Crystal & Symmetry & Case & Theory & Calculated largest spacing between adjacent energy levels near the Fermi level [eV] & Calculated E$_{gap}$ (HOMO-LUMO) [eV] & M$_{tot}$ per cell [μB] & Largest local magnetic moment (spin contribution) [μB] \\
\hline
Pb$_2$ZrTiO$_6$ & Pmm2 & $\mathrm{N_{O}}$ (next to 2 Zr), 8.33% N-doped & r2SCANh & 1.476 & 0.831 & 1 & 0.524 \\